{"compound": "Ni substituting for Rh at the Σ3 (111)[1-10] symmetric tilt grain boundary in CsCl-type RhAl", "system": "one solute atom per 0.61 nm²", "method": "r2SCAN", "remark": "not checked against measurements; the fracture surfaces are metastable", "ΔW_sep per solute atom (Rice-Wang), solute at the most stable site of either fracture surface, negative for embrittlement [eV]": -0.54, "ΔW_sep per unit area with the solute on its preferred fracture surface, at the most stable site [J/m2]": -0.14, "E(solute at its most stable site on either fracture surface) − E(solute substituted in bulk RhAl) [eV]": -0.74}
{"compound": "Cl substituting for Ti at the coincidence interface of C54 TiSi2(001) with Ti-terminated TiN(111)", "system": "solute coverage of one atom per 1.38 nm², surface unit cells matched 7:19, relative rotation 4.2°, -3.1% and -3.6% strain on TiN, a < b < c setting", "method": "PBEsol", "remark": "the same calculation in r2SCAN missed its lab check; an idealized interface, with no sites tried inside the TiN; the host has moments that may be an artifact; the interface was relaxed in a higher electronic state; the conductor would break within itself first", "ΔW_sep per solute atom (Rice-Wang), solute on the TiN fracture surface, negative for embrittlement [eV]": -4.02}